- 3-atom Zn cluster on bare β-Mo2N(001), most stable of the structures adsorbed flat: GGA-PBEsol smallest Zn-Zn separation within the cluster 2.75 angstrom, shortest interatomic distance to N in the surface 2.08 angstrom, total Bader charge of the cluster -0.17 e, net Hirshfeld spin moment of the cluster 0.0 μ_B, cluster–support adhesion energy, E_adh (gas-phase cluster fixed in the adsorbed geometry as reference, positive for binding) 4.86 eV